First-principles data

The (001) surface of pre-perovskite PbTiO3 in I4/m (ending in PbTiO3 over PbTiO3, from the bulk band edges) was studied in HSE06, where its CBM depth below vacuum equals 2.74 eV.
The (01-12) surface of trigonal Ba2LaFe3O9 in No. 164 (outermost layer half a layer of O, subsurface BaFeO and 2 O, from the bulk band edges) was studied in r2SCAN, where its CBM depth below vacuum equals 4.52 eV.
The (011) surface of CaSe2O5 in Pbca (ending in half a plane of O over half a plane of O and Se, from the bulk band edges) was studied in r2SCAN, where its CBM depth below vacuum equals 2.57 eV.
Within HSE06, the (100) surface of monoclinic Fe3Si2O8 in No. 14 (outermost layer O, subsurface FeSiO2, from the bulk band edges) is found to have a CBM depth below vacuum of 5.19 eV.
The (101) surface of monoclinic Y(NO3)3 in No. 14 (outermost layer half a layer of O, subsurface half a layer of N2O4, YO, half a layer of O and NO, from the bulk band edges) was studied in HSE06, where its CBM depth below vacuum equals 4.02 eV.
Within r2SCAN+rVV10, the (130) surface of orthorhombic Ca3As4 in No. 43 (outermost layer 2 As, subsurface 3 Ca, from the bulk band edges) is found to have a CBM depth below vacuum of 3.52 eV.
The (001) surface of NiRe2O8 in C2/m (ending in O over Re, from the bulk band edges) was studied in r2SCAN+U+rVV10, where its CBM depth below vacuum equals 5.03 eV.
Within HSE06, the (100) surface of CuInSiS4 in I-4 (ending in half a plane of S over S, from the bulk band edges) is found to have a CBM depth below vacuum of 4.45 eV.
Within HSE06, the (001) surface of InAlSb2 in P-4m2 (ending in half a plane of In over Sb, from the bulk band edges) is found to have a CBM depth below vacuum of 3.40 eV.
Within HSE06, the (100) surface of cubic Zn4OS3 in No. 215 (outermost layer half a layer of Zn, subsurface 2 S, from the bulk band edges) is found to have a CBM depth below vacuum of 3.90 eV.
The (100) surface of Sr3SiO5 in P4/ncc (ending in Sr over O, from the bulk band edges) was studied in HSE06, where its CBM depth below vacuum equals -1.14 eV.
The (11-20) surface of hexagonal Nd3FeGaSe7 in No. 173 (outermost layer Nd, subsurface Nd and Se, from the bulk band edges) was studied in HSE06 (remark: 4f levels left out), where its CBM depth below vacuum equals 2.18 eV.
The (11-20) surface of rhombohedral Cu3TeS3Cl in No. 160 (outermost layer CuTeSCl, subsurface Cu, from the bulk band edges) was studied in r2SCAN, where its CBM depth below vacuum equals 4.51 eV.
The (10-1) surface of monoclinic Sr5CaTe6 in No. 12 (outermost layer Sr5CaTe6, subsurface Sr5CaTe6, from the bulk band edges) was studied in HSE06, where its CBM depth below vacuum equals 2.45 eV.
The (001) surface of monoclinic Ca2LaSbO6 in No. 14 (outermost layer O, subsurface Ca, from the bulk band edges) was studied in r2SCAN, where its CBM depth below vacuum equals 0.62 eV.
Within r2SCAN+rVV10, the (0001) surface of trigonal WSeS in No. 164 (outermost layer Se, subsurface W, from the bulk band edges) is found to have a CBM depth below vacuum of 3.71 eV.
The (100) surface of Ba2MgB2S6 in C2/m (ending in S over Ba, from the bulk band edges) was studied in r2SCAN, where its CBM depth below vacuum equals 2.51 eV.
Within HSE06, the (110) surface of Ca2Fe7O11 in C2/m (ending in O over Ca, from the bulk band edges) is found to have a CBM depth below vacuum of 2.46 eV.
Within r2SCAN+rVV10, the (001) surface of PbCl2-type EuCl2 (outermost layer Cl, subsurface Eu, Cl and Cl, from the bulk band edges) is found to have a CBM depth below vacuum of 1.70 eV.
Within HSE06, the (110) surface of orthorhombic CaInAlS4 in No. 63 (outermost layer InAl, subsurface S, from the bulk band edges) is found to have a CBM depth below vacuum of 4.34 eV.
Within HSE06, the (10-10) surface of trigonal Nd2TeS2 in No. 164 (outermost layer half a layer of Te, subsurface NdS, from the bulk band edges) (remark: 4f levels left out) is found to have a CBM depth below vacuum of 3.49 eV.
Within HSE06, the (0001) surface of 2H-MoS2 in P63/mmc (ending in S over Mo, from the bulk band edges) is found to have a CBM depth below vacuum of 4.23 eV. When MoS2 (P63/mmc) is measured, the electron affinity is 4 eV.
Within HSE06, the (11-20) surface of phase II CsNO3 (outermost layer O, subsurface half a layer of O, Cs2N2O2 (out of Cs3N3O2), 2 O (out of 3 O) and O, from the bulk band edges) is found to have a CBM depth below vacuum of 1.68 eV.
Within HSE06, the (201) surface of melilite-type Pr2Be2GeO7 (outermost layer half a layer of O, subsurface half a layer of O and O, from the bulk band edges) (remark: 4f levels left out) is found to have a CBM depth below vacuum of 0.96 eV.